Simulation summary

Formula  Case  Method  Remark  ¹⁷O NMR quadrupolar coupling parameter C_Q [MHz]  EFG tensor asymmetry
reduced-density amorphous InGaZnO₄ (ρ = 4.75 g cm⁻³)  O atom (bonded to 1 In, 1 Ga and 2 Zn; 2.98 Å from the defect) at an O vacancy holding one H (charge -1; as H on metal; the missing O was bonded to 2 In and 1 Zn; nearest metals In at 1.4 Å, In at 2.4 Å, Zn at 2.6 Å, Ga at 3.1 Å and In at 3.7 Å)  r2SCAN  such values missed their lab check; a learned potential made the glass; metals trap two of the electrons, and in HSE06 such forms are almost never as stable as charge +1  2.26  0.72